TlCeF5 (thallium cerium fluoride) [Immm, orthorhombic] / r2SCAN / V/N: 24.1 Å³/atom
Rb3U3SnSe8 (rubidium uranium tin selenide) [R-3m, rhombohedral] / r2SCAN+rVV10 / EFG V_zz (Rb): -4.10 ×10²¹ V/m² / EFG asymmetry parameter η at the Rb site: 0.74 / size of the Rb NMR quadrupolar coupling C_Q: 13.2 MHz / highest-frequency Rb NQR line: 7.19 MHz / EFG V_zz (Sn): -1.90 ×10²¹ V/m² / EFG asymmetry parameter η at the Sn site: 0.00
Ba8 I1 P5 [I-4, tetragonal] / r2SCAN+rVV10 / hole effective mass m_h* in the (001) plane: 1.8 m_e / c-axis hole effective mass: 0.62 m_e
intermetallic MgPt8 [I4/mmm, tetragonal] / r2SCAN / shortest Pt–Pt bond length: 2.74 angstrom / NN Mg–Pt separation: 2.75 angstrom
Ca1 Cd1 Cl2 O2 Sr1 [Cm, monoclinic] / HSE06 / calculated minimum direct energy gap: 5.00 eV / calculated band gap with SOC: 4.74 eV
As3 O8 Tl1 [P-3, trigonal] / r2SCAN / V/N: 14.7 Å³/atom
MgGa2SnN4 (magnesium gallium tin nitride) [I-42m, tetragonal] / r2SCAN shifted to the HSE06 gap / calculated absorption onset relative to the band gap: 0.02 eV / direct-transition absorption onset at α = 10 × 10⁴ cm⁻¹: 3.34 eV / α at 589 nm (direct transitions only): 0.00 per μm / theoretical maximum power conversion efficiency of a 0.5 μm thick solar cell from direct absorption: 13.7 %
Co2PdGe2 (cobalt palladium germanide) [P4/mbm, tetragonal] / r2SCAN / optical dielectric constant (real part, 633 nm): 1.0 / imaginary part of the dielectric constant at a wavelength of 633 nm: 16
intermetallic CaNb2Rh3 [P4/mmm, tetragonal] / r2SCAN / 450 nm reflectance: 52 % / 550 nm reflectance: 47 % / 633 nm reflectance: 52 % / 650 nm reflectance: 52 %
Hf4Ir7Ge6 (hafnium iridium germanide) [Im-3m, cubic] / r2SCAN / second-order elastic constant C11: 348 GPa / second-order elastic constant C12: 159 GPa / second-order elastic constant C44: 111 GPa
intermetallic MgTiZn6 [P4/mmm, tetragonal] / r2SCAN / density of states at the Fermi level: 0.52 per eV per atom
Eu3VO5(OH)3 [P21/m] / r2SCAN / V/N: 11.6 Å³/atom